Calculations on Sn<sub>5</sub>Zn<sub>2</sub>Ru<sub>4</sub>Y<sub>3</sub> (space group Immm, no. 71) with r²SCAN yield an average volume per atom of 20.1 A^3/atom.
Calculations on PtGeS (space group P2<sub>1</sub>/m, no. 11) with r²SCAN yield an average volume per atom of 19.2 A^3/atom.